Simulation summary

CoAgSn4 (space group P4/mmm) / DFT (PBEsol) / elastic stiffness constant C33 102.3 GPa / elastic stiffness constant C44 20.22 GPa / ν (Hill average) 0.369 / polycrystalline longitudinal elastic wave velocity v_l 3.679 km s⁻¹ / isotropic aggregate V_S 1.678 km s⁻¹ / θ_D^el 201.3 K
Ga2SbN2As (space group P3m1) / DFT (PBEsol) / elastic stiffness constant C33 153.4 GPa / elastic stiffness constant C44 44.54 GPa / isotropically averaged Drude plasma energy 2.994 eV / intraband plasma frequency ω_p (E ∥ ab) 3.640 eV / c-axis Drude plasma frequency 0.625 eV / orientationally averaged ρλ figure of merit 35.82 10⁻¹⁶ Ω m²